Computed values

According to GGA-PBEsol, tantalum interstitial at an edge dislocation with Burgers vector b = 1/2⟨111⟩ in Ta (space group Im-3m) (b = 1/2⟨111⟩, line direction ⟨112⟩, slip plane (110), defect spacing of 8.0 Å along the line) (remark: the same calculation in r2SCAN missed its lab check; may not be converged with the cell's size) has a binding energy to the dislocation (positive = attractive) of 4.15 eV.
According to r²SCAN, interstitial O near the interface of amorphous HfO2 on amorphous InGa3Zn2O8 (5.9 Å into the amorphous InGa3Zn2O8 from interface 1, bonded to 1 Ga + 1 O + 1 Zn at charge 0, bonded to 3 Ga at charge -2) (remark: one site in one model; the glass itself may hold the carrier; includes a wider rearrangement of the stack; not converged with the cell's size; its depth differs with its charge; the same calculation in HSE06 missed its lab check) has an ε(0/-2) − E_VBM, a-InGa3Zn2O8 of 0.84 eV.